| compound | space group | functional | avg. Bader vol. (Li) [Å3] | avg. Bader vol. (Eu) [Å3] | avg. Bader vol. (Bi) [Å3] |
|---|---|---|---|---|---|
| LiEuBi | Pnma | r2SCAN+rVV10 | 4.0 | 23.7 | 53.5 |